DFT results

HSE06 predicts that RhNi₂Ag₃ intermetallic (P4/mmm, no. 123) (in the unit cell of RhNi₂Zn₃) (remark: doubtful) has a lowest optical phonon at the zone centre (negative if imaginary) of -112.9 cm⁻¹.